Simulation summary

According to DFT (r2SCAN), V2O5 in P21/c (element: Li) has a mean binding energy of lithium atoms in the host's interstices of 3.59 eV, a V_avg for Li intercalation of 3.59 V, a volumetric swelling on lithium uptake of 1.2 %, an incorporated Li content x (atoms/f.u.) of 0.5 and a ΔE vs. competing phases (Li-filled host) of -1 meV/atom.
At the DFT (r2SCAN) level, tetragonal Nb4O5 in P4_2/nmc, #137 (element: Li) shows a mean binding energy of lithium atoms in the host's interstices of 0.09 eV, a V_avg for Li intercalation of 0.09 V, a volumetric swelling on lithium uptake of 37.5 %, an incorporated Li content x (atoms/f.u.) of 4 and a ΔE vs. competing phases (Li-filled host) of 368 meV/atom.